DFT results

| Compound | Symmetry | Case | Method | Remark | Result |
|---|---|---|---|---|---|
| CoRu3 | P-6m2, No. 187 | ruthenium vacancy migration, path: the easiest | r2SCAN on a learned potential's paths | - | Em 2.06 eV |
| wurtzite GaN | - | magnesium–beryllium defect pair (Mg_Ga–Be_i) | HSE06 | - | binding energy (EF at the VBM, positive means attraction) 1.14 eV; binding energy (EF at midgap, positive means attraction) 1.27 eV; binding energy (EF at the CBM, positive means attraction) 1.27 eV; binding energy (neutral pair from neutral constituents, positive means attraction) 4.33 eV |
| Ag2Al2S3Te | C2, No. 5 | substitutional nickel on the aluminum site, at the defect's most favorable μ limit | r2SCAN with HSE06 band edges | further charges may be stable | E_f(q = 0, EF = E_VBM) 1.33 eV; E_f(q = -1, EF = E_VBM) 2.38 eV; E_f(q = -2, EF = E_VBM) 5.10 eV |
| USb2O6 | C2/m | (001) surface, ending in O over Sb | r2SCAN+rVV10 | - | surface energy 0.3 J m-2 |